crystal & space group & functional & result \\
\hline
C11H9N3O4 & P2_1/m, monoclinic & r2SCAN+rVV10 & E_hull 232 meV atom⁻¹; cohesive energy per atom 5.17 eV per atom; density 1.64 g/cc \\
VFeAl & I4mm, tetragonal & r²SCAN & V_zz at the Al nucleus -0.78 ×10²¹ V/m²; η_Q(Al) 0.00; absolute value of eQV_zz/h at the aluminum nucleus 2.77 MHz; position of the highest-frequency peak in the aluminum NQR spectrum 0.832 MHz \\
VZnGa & P4/nmm, tetragonal & r²SCAN & mean atomic volume 14.6 Å³ per atom \\
RbGa3(SeO3)2F6 & P63mc & r²SCAN & energy offset between the first and second valence bands 0.00 eV \\